Computed values

Crystal; Functional; Remark; Formation energy when neutral (Mo-rich, with Sc from hcp Sc) [eV]; Formation energy when neutral (S-rich, with Sc from hcp Sc) [eV]
Sc_S point defect in suspended monolayer 2H-MoS2; HSE06; "a lower bound, as the guest's own compounds aren't counted; not checked against measurements"; 0.17; 1.63